Simulation summary

Formula & Case & Theory & Remark & Result \\
\hline
amorphous InGaZnO4 of low density (5.24 g/cm³) & O atom (bonded to 2 In and 2 Zn at 2.00 to 2.26 Å), defect-free, quenched sample 2 & HSE06 on r2SCAN geometries & such values missed their lab check; a learned potential made the glass & ¹⁷O QCC (C_Q) -3.76 MHz \\
amorphous mixed oxide of indium, gallium and zinc in the atomic proportions 1:2:1 & O atom (bonded to 2 In and 2 Zn; 3.28 Å from the defect) at an O vacancy holding one H (charge +1; as H on metal; the missing O was bonded to 1 In, 2 Ga and 1 Zn; nearest metals Zn at 1.9 Å, In at 2.0 Å, Ga at 2.4 Å, Ga at 2.9 Å and Ga at 3.2 Å) & r²SCAN & such values missed their lab check; a learned potential made the glass; includes a lasting rearrangement of the glass & ¹⁷O QCC (C_Q) -2.44 MHz; η (EFG) 0.59 \\
amorphous indium-gallium oxide (1:1 In:Ga) & O atom (bonded to 3 In and 1 Ga at 1.88 to 2.56 Å), defect-free quenched configuration #1 & LAK on r2SCAN geometries & such values missed their lab check; a learned potential made the glass & ¹⁷O QCC (C_Q) 3.76 MHz \\
amorphous mixed oxide of indium, gallium and zinc in the atomic proportions 1:1:2 & O atom (bonded to 1 In, 1 Ga and 2 Zn; 3.31 Å from the defect) at interstitial H (charge -1; as H on metal; nearest metals In at 1.8 Å, In at 1.9 Å, Zn at 2.2 Å, Zn at 2.9 Å and Zn at 3.2 Å) & LAK on r2SCAN geometries & such values missed their lab check; a learned potential made the glass; usually not the lowest form at this charge; includes a lasting rearrangement of the glass; the sign means little, as η is near 1 & ¹⁷O QCC (C_Q) -2.73 MHz \\